Within DFT-r2SCAN, ZnHfN2 (I-42d) is found to have a longitudinal piezoelectric e constant maximised over direction of 0.06 C/m2, a maximum longitudinal piezoelectric strain constant of 0.4 pC/N, a max. shear d coefficient of 1.5 pC/N, an absolute value of the hydrostatic piezoelectric charge coefficient of 0.0 pC/N, a largest longitudinal open-circuit electric field per unit uniaxial stress of 3.8 mV m/N and a max. thickness-mode k² of 0.0 %.

Within r2SCAN+U and HSE06, CrMoO4 (I41md) is found to have a longitudinal piezoelectric e constant maximised over direction of 1.93 C/m2, a maximum longitudinal piezoelectric strain constant of 6.0 pC/N, a max. shear d coefficient of 5.5 pC/N, an absolute value of the hydrostatic piezoelectric charge coefficient of 2.9 pC/N, a largest longitudinal open-circuit electric field per unit uniaxial stress of 37.1 mV m/N and a max. thickness-mode k² of 5.7 %.

Within DFT-r2SCAN, SrAg2GeSeS3 (P1) is found to have a longitudinal piezoelectric e constant maximised over direction of 0.40 C/m2, a maximum longitudinal piezoelectric strain constant of 11.7 pC/N, a max. shear d coefficient of 20.6 pC/N, an absolute value of the hydrostatic piezoelectric charge coefficient of 2.8 pC/N, a largest longitudinal open-circuit electric field per unit uniaxial stress of 78.6 mV m/N and a max. thickness-mode k² of 1.6 %.

K2ZnP4O12 (Cc) was studied in DFT-r2SCAN, where its longitudinal piezoelectric e constant maximised over direction equals 0.27 C/m2, its maximum longitudinal piezoelectric strain constant equals 4.6 pC/N, its max. shear d coefficient equals 6.5 pC/N, its absolute value of the hydrostatic piezoelectric charge coefficient equals 2.6 pC/N, its largest longitudinal open-circuit electric field per unit uniaxial stress equals 64.6 mV m/N and its max. thickness-mode k² equals 1.3 %.

Within DFT-r2SCAN, Cu2ZnSiSe4 (I-42m) is found to have a longitudinal piezoelectric e constant maximised over direction of 0.00 C/m2, a maximum longitudinal piezoelectric strain constant of 0.1 pC/N, a max. shear d coefficient of 0.3 pC/N, an absolute value of the hydrostatic piezoelectric charge coefficient of 0.0 pC/N, a largest longitudinal open-circuit electric field per unit uniaxial stress of 0.5 mV m/N and a max. thickness-mode k² of 0.0 %.

Co4SnS8 (F-43m) was studied in DFT-r2SCAN, where its longitudinal piezoelectric e constant maximised over direction equals 0.06 C/m2, its maximum longitudinal piezoelectric strain constant equals 0.5 pC/N, its max. shear d coefficient equals 0.9 pC/N, its absolute value of the hydrostatic piezoelectric charge coefficient equals 0.0 pC/N, its largest longitudinal open-circuit electric field per unit uniaxial stress equals 4.4 mV m/N and its max. thickness-mode k² equals 0.0 %.

MgMo2O2(PO4)2 (P1) was studied in r2SCAN+U and HSE06, where its longitudinal piezoelectric e constant maximised over direction equals 0.53 C/m2, its maximum longitudinal piezoelectric strain constant equals 5.4 pC/N, its max. shear d coefficient equals 8.9 pC/N, its absolute value of the hydrostatic piezoelectric charge coefficient equals 3.1 pC/N, its largest longitudinal open-circuit electric field per unit uniaxial stress equals 49.3 mV m/N and its max. thickness-mode k² equals 2.0 %.

W3MoS8 (P-6m2) was studied in r2SCAN+rVV10 and r2SCAN, where its longitudinal piezoelectric e constant maximised over direction equals 0.04 C/m2, its maximum longitudinal piezoelectric strain constant equals 0.2 pC/N, its max. shear d coefficient equals 0.5 pC/N, its absolute value of the hydrostatic piezoelectric charge coefficient equals 0.0 pC/N, its largest longitudinal open-circuit electric field per unit uniaxial stress equals 1.9 mV m/N and its max. thickness-mode k² equals 0.0 %.

Within DFT-r2SCAN, La3Ga3Al2SnO14 (P321) is found to have a longitudinal piezoelectric e constant maximised over direction of 0.33 C/m2, a maximum longitudinal piezoelectric strain constant of 3.7 pC/N, a max. shear d coefficient of 7.6 pC/N, an absolute value of the hydrostatic piezoelectric charge coefficient of 0.0 pC/N, a largest longitudinal open-circuit electric field per unit uniaxial stress of 20.6 mV m/N and a max. thickness-mode k² of 0.3 %.

LaAgNb2O7 (I-4m2) was studied in DFT-r2SCAN, where its longitudinal piezoelectric e constant maximised over direction equals 0.55 C/m2, its absolute value of the hydrostatic piezoelectric charge coefficient equals 0.0 pC/N and its max. thickness-mode k² equals 0.4 %.

Within DFT-r2SCAN, SrLa4Si3O13 (P63) is found to have a longitudinal piezoelectric e constant maximised over direction of 0.15 C/m2, a maximum longitudinal piezoelectric strain constant of 0.8 pC/N, a max. shear d coefficient of 1.5 pC/N, an absolute value of the hydrostatic piezoelectric charge coefficient of 1.3 pC/N, a largest longitudinal open-circuit electric field per unit uniaxial stress of 6.0 mV m/N and a max. thickness-mode k² of 0.1 %.

Within DFT-r2SCAN, half-Heusler ScPdBi is found to have a longitudinal piezoelectric e constant maximised over direction of 0.18 C/m2, a maximum longitudinal piezoelectric strain constant of 1.9 pC/N, a max. shear d coefficient of 3.3 pC/N, an absolute value of the hydrostatic piezoelectric charge coefficient of 0.0 pC/N, a largest longitudinal open-circuit electric field per unit uniaxial stress of 8.5 mV m/N and a max. thickness-mode k² of 0.1 %.

Cu2WS4 (P-42m) was studied in r2SCAN+rVV10 and r2SCAN, where its longitudinal piezoelectric e constant maximised over direction equals 0.05 C/m2, its maximum longitudinal piezoelectric strain constant equals 1.9 pC/N, its max. shear d coefficient equals 3.7 pC/N, its absolute value of the hydrostatic piezoelectric charge coefficient equals 0.0 pC/N, its largest longitudinal open-circuit electric field per unit uniaxial stress equals 36.2 mV m/N and its max. thickness-mode k² equals 0.1 %.

LiGaO2 (Pna21) was studied in DFT-r2SCAN, where its longitudinal piezoelectric e constant maximised over direction equals 1.03 C/m2, its maximum longitudinal piezoelectric strain constant equals 9.2 pC/N, its max. shear d coefficient equals 12.2 pC/N, its absolute value of the hydrostatic piezoelectric charge coefficient equals 1.0 pC/N, its largest longitudinal open-circuit electric field per unit uniaxial stress equals 120 mV m/N and its max. thickness-mode k² equals 9.4 %.

MnP4O12 (P21) was studied in r2SCAN+U and HSE06, where its longitudinal piezoelectric e constant maximised over direction equals 0.16 C/m2, its maximum longitudinal piezoelectric strain constant equals 3.0 pC/N, its max. shear d coefficient equals 4.1 pC/N, its absolute value of the hydrostatic piezoelectric charge coefficient equals 2.9 pC/N, its largest longitudinal open-circuit electric field per unit uniaxial stress equals 60.6 mV m/N and its max. thickness-mode k² equals 0.7 %.

Cu2VO3(AsO4) (Cm) was studied in r2SCAN and HSE06, where its longitudinal piezoelectric e constant maximised over direction equals 1.76 C/m2, its largest longitudinal open-circuit electric field per unit uniaxial stress equals 356 mV m/N, its max. thickness-mode k² equals 41.6 %, its highest thickness-shear piezoelectric coupling K² equals 42.4 % and its highest transverse thin-film piezoelectric coefficient e31,f equals 2.84 C/m2.

Within DFT-r2SCAN, Be2SeS (I-42d) is found to have a longitudinal piezoelectric e constant maximised over direction of 0.29 C/m2, a maximum longitudinal piezoelectric strain constant of 1.9 pC/N, a max. shear d coefficient of 3.2 pC/N, an absolute value of the hydrostatic piezoelectric charge coefficient of 0.0 pC/N, a largest longitudinal open-circuit electric field per unit uniaxial stress of 28.4 mV m/N and a max. thickness-mode k² of 0.7 %.

Within r2SCAN+rVV10 and r2SCAN, B4 magnesium selenide is found to have a longitudinal piezoelectric e constant maximised over direction of 0.48 C/m2, a maximum longitudinal piezoelectric strain constant of 11.1 pC/N, a max. shear d coefficient of 14.8 pC/N, an absolute value of the hydrostatic piezoelectric charge coefficient of 0.7 pC/N, a largest longitudinal open-circuit electric field per unit uniaxial stress of 159 mV m/N and a max. thickness-mode k² of 4.6 %.

Within DFT-r2SCAN, CaLa4Si3O13 (P63) is found to have a longitudinal piezoelectric e constant maximised over direction of 0.34 C/m2, a maximum longitudinal piezoelectric strain constant of 1.3 pC/N, a max. shear d coefficient of 11.7 pC/N, an absolute value of the hydrostatic piezoelectric charge coefficient of 2.5 pC/N, a largest longitudinal open-circuit electric field per unit uniaxial stress of 8.9 mV m/N and a max. thickness-mode k² of 0.4 %.

Na5Ho4Si4O16F (I-4) was studied in DFT-r2SCAN, where its longitudinal piezoelectric e constant maximised over direction equals 0.16 C/m2, its maximum longitudinal piezoelectric strain constant equals 1.7 pC/N, its max. shear d coefficient equals 7.1 pC/N, its absolute value of the hydrostatic piezoelectric charge coefficient equals 0.0 pC/N, its largest longitudinal open-circuit electric field per unit uniaxial stress equals 16.8 mV m/N and its max. thickness-mode k² equals 0.1 %.

Ge3Te2Se (P3m1) was studied in r2SCAN+rVV10 and r2SCAN, where its longitudinal piezoelectric e constant maximised over direction equals 3.24 C/m2, its maximum longitudinal piezoelectric strain constant equals 98.7 pC/N, its max. shear d coefficient equals 192 pC/N, its absolute value of the hydrostatic piezoelectric charge coefficient equals 40.2 pC/N, its largest longitudinal open-circuit electric field per unit uniaxial stress equals 138 mV m/N and its max. thickness-mode k² equals 24.0 %.

AgZn2GaO4 (I-42m) was studied in DFT-r2SCAN, where its longitudinal piezoelectric e constant maximised over direction equals 0.74 C/m2, its maximum longitudinal piezoelectric strain constant equals 9.5 pC/N, its max. shear d coefficient equals 18.0 pC/N, its absolute value of the hydrostatic piezoelectric charge coefficient equals 0.0 pC/N, its largest longitudinal open-circuit electric field per unit uniaxial stress equals 97.0 mV m/N and its max. thickness-mode k² equals 3.1 %.

Ag2AlBO4 (I-4) was studied in DFT-r2SCAN, where its longitudinal piezoelectric e constant maximised over direction equals 0.52 C/m2, its maximum longitudinal piezoelectric strain constant equals 4.5 pC/N, its max. shear d coefficient equals 9.6 pC/N, its absolute value of the hydrostatic piezoelectric charge coefficient equals 0.0 pC/N, its largest longitudinal open-circuit electric field per unit uniaxial stress equals 48.5 mV m/N and its max. thickness-mode k² equals 1.3 %.

Within r2SCAN and HSE06, SrCrSeO6 (C2) is found to have a longitudinal piezoelectric e constant maximised over direction of 0.58 C/m2, a maximum longitudinal piezoelectric strain constant of 8.4 pC/N, a max. shear d coefficient of 21.6 pC/N, an absolute value of the hydrostatic piezoelectric charge coefficient of 1.8 pC/N, a largest longitudinal open-circuit electric field per unit uniaxial stress of 64.7 mV m/N and a max. thickness-mode k² of 1.1 %.

Within r2SCAN+rVV10 and r2SCAN, Mg4Te3S (Pmm2) is found to have a longitudinal piezoelectric e constant maximised over direction of 0.22 C/m2, a maximum longitudinal piezoelectric strain constant of 5.1 pC/N, a max. shear d coefficient of 8.9 pC/N, an absolute value of the hydrostatic piezoelectric charge coefficient of 0.1 pC/N, a largest longitudinal open-circuit electric field per unit uniaxial stress of 77.0 mV m/N and a max. thickness-mode k² of 1.0 %.

Within DFT-r2SCAN, chalcopyrite BeGeN2 is found to have a longitudinal piezoelectric e constant maximised over direction of 0.08 C/m2, a maximum longitudinal piezoelectric strain constant of 0.2 pC/N, a max. shear d coefficient of 0.5 pC/N, an absolute value of the hydrostatic piezoelectric charge coefficient of 0.0 pC/N, a largest longitudinal open-circuit electric field per unit uniaxial stress of 2.3 mV m/N and a max. thickness-mode k² of 0.0 %.

Within DFT-r2SCAN, La4Ge3S12 (R3c) is found to have a longitudinal piezoelectric e constant maximised over direction of 1.17 C/m2, an absolute value of the hydrostatic piezoelectric charge coefficient of 0.0 pC/N, a largest longitudinal open-circuit electric field per unit uniaxial stress of 127 mV m/N and a highest transverse thin-film piezoelectric coefficient e31,f of 1.82 C/m2.

lead(II) perrhenate (PbRe2O8) (P31m) was studied in DFT-r2SCAN, where its longitudinal piezoelectric e constant maximised over direction equals 0.99 C/m2, its maximum longitudinal piezoelectric strain constant equals 41.0 pC/N, its max. shear d coefficient equals 41.6 pC/N, its absolute value of the hydrostatic piezoelectric charge coefficient equals 38.8 pC/N, its largest longitudinal open-circuit electric field per unit uniaxial stress equals 391 mV m/N and its max. thickness-mode k² equals 37.6 %.

SbSeS5 (P1) was studied in r2SCAN+rVV10 and r2SCAN, where its longitudinal piezoelectric e constant maximised over direction equals 0.38 C/m2, its absolute value of the hydrostatic piezoelectric charge coefficient equals 29.1 pC/N, its max. thickness-mode k² equals 7.7 %, its highest thickness-shear piezoelectric coupling K² equals 6.2 %, its highest transverse thin-film piezoelectric coefficient e31,f equals 0.18 C/m2 and its maximum harvesting FOM (e31,f)²/(ε_0ε_r) equals 0.46 GPa.

Cu2GeO3 (Cc) was studied in DFT-r2SCAN, where its longitudinal piezoelectric e constant maximised over direction equals 0.66 C/m2, its maximum longitudinal piezoelectric strain constant equals 14.2 pC/N, its max. shear d coefficient equals 20.8 pC/N, its absolute value of the hydrostatic piezoelectric charge coefficient equals 7.3 pC/N, its largest longitudinal open-circuit electric field per unit uniaxial stress equals 141 mV m/N and its max. thickness-mode k² equals 5.5 %.

MnHf(AsO4)2 (I-4m2) was studied in r2SCAN+U and HSE06, where its longitudinal piezoelectric e constant maximised over direction equals 0.36 C/m2, its maximum longitudinal piezoelectric strain constant equals 2.3 pC/N, its max. shear d coefficient equals 5.1 pC/N, its absolute value of the hydrostatic piezoelectric charge coefficient equals 0.0 pC/N, its largest longitudinal open-circuit electric field per unit uniaxial stress equals 21.9 mV m/N and its max. thickness-mode k² equals 0.5 %.

Rb2Se2 (P-62m) was studied in r2SCAN+rVV10 and r2SCAN, where its longitudinal piezoelectric e constant maximised over direction equals 0.03 C/m2, its maximum longitudinal piezoelectric strain constant equals 2.3 pC/N, its max. shear d coefficient equals 4.6 pC/N, its absolute value of the hydrostatic piezoelectric charge coefficient equals 0.0 pC/N, its largest longitudinal open-circuit electric field per unit uniaxial stress equals 56.2 mV m/N and its max. thickness-mode k² equals 0.1 %.